First-principles data

* In3GaN2As2 in P-4m2, +1% biaxial strain in the (100) plane: DFT (PBEsol) computed band gap 0.00 eV
* Mg3NAs in Pnma: DFT (PBEsol) volume 14.9 Å³/atom
* SSeSn2 in #166, -0.5% biaxial strain parallel to (11-20): DFT (PBE) lowest optical phonon at the zone centre (negative if imaginary) 14.29 cm⁻¹
* CoHfSi in #216: DFT (PBEsol) formation energy -0.63 eV/atom
* CHfMoN in #174: MACE-MPA-0 (machine-learned potential) (remark: without LO-TO splitting) highest zone-center phonon 622 cm-1
* C15 CaIr2 in Fd-3m: DFT (PBE) density of states within about 0.2 eV of the Fermi level 0.958 states/eV per atom
* AlGaIn2O4 in #164: DFT (PBEsol) density 6.638 g/cm³, mean distance to the nearest neighbour 2.040 Å, lattice constant a 2.947 Å, lattice constant c 12.99 Å, mean distance from the In site to its 2 nearest neighbours 2.256 Å
* Co8RhRu in #156, ε_[11-20] = +1%, uniaxial: MACE-MPA-0 (machine-learned potential) energy relative to the unstrained cell 1.014 meV/atom, uniaxial stress, positive in tension 2.736 GPa
* FeMnNiPd in #99, +2.25% [100]/[001] shear strain: SevenNet-0 (machine-learned potential) energy relative to the unstrained cell 1.085 meV/atom, shear stress 1.204 GPa
* HfN6Nb5 in #187: optB86b-vdW density of states within about 0.4 eV of the Fermi level 0.242 states/eV per atom
* As4Co2MoV in #187, constrained to the Co2MoVP4 lattice: DFT (LDA) mean distance to the nearest neighbour 2.267 Å, mean distance from the As site to its 6 nearest neighbours 2.317 Å
* GeO4Sn in #14: SCAN computed smallest direct gap 1.503 eV
* AlAsGa2Sb2 in #156, (0001) biaxial strain, ε∥ = +1.5%, ε⊥ = 0: WC energy relative to the unstrained cell 5.050 meV/atom, mean in-plane stress, positive in tension 1.946 GPa
* BiInSb2Te6, sheet, -1.2% biaxial strain in its plane: PBE+D3(BJ) (remark: doubtful) electron affinity 4.51 eV
* S8Sn3V in #25: PBE+D3(BJ) volume 20.5 Å³/atom
* BaPbZr2O6 in I4mm: rev-vdW-DF2+U computed smallest direct gap 3.429 eV
* Cu3Ni3Si2 in #166: DFT (PBE) formation energy -0.22 eV/atom
* SnGe2N4 in Imma: PET-OMAD-S (machine-learned potential) shear modulus (Hill average) 113.2 GPa, Young's modulus (Hill average) 286.0 GPa, Poisson's ratio (Hill average) 0.263, Vickers hardness (empirical estimate) 17.09 GPa, longitudinal speed of sound in a polycrystal 7.155 km/s, transverse speed of sound in a polycrystal 4.055 km/s
* zinc-blende AlN, ε_[111] = -0.75%, uniaxial: DFT (r2SCAN) computed band gap 3.89 eV [experiment: unstrained AlN (zincblende, F-43m): band gap 5.34 eV]
* InO4Sb3Se2 in #38, under an applied pressure of 16 GPa: DFT (PBE) density of states within about 0.2 eV of the Fermi level 0.065 states/eV per atom
* L1₂-ordered AgPt3, +1.5% biaxial strain parallel to (110): DFT (PBEsol) density of states within about 0.2 eV of the Fermi level 0.898 states/eV per atom, energy relative to the unstrained cell 7.636 meV/atom, mean in-plane stress, positive in tension 5.279 GPa
* Cr2CuScSe6 in #146, constrained to the CuAlCr2Se6 lattice: DFT (PBEsol) magnetic moment 0.45 μB/atom
* In in I4/mmm: DFT (PBEsol) (remark: doubtful) mean Fermi velocity 14.49 10⁵ m/s
* ice VIII (H2O), +0.5% biaxial strain parallel to (001): HSE06@PBE computed band gap 7.25 eV [experiment: unstrained H2O (ice, P63/mmc): optical gap 7.4 eV (ultraviolet absorption edge)]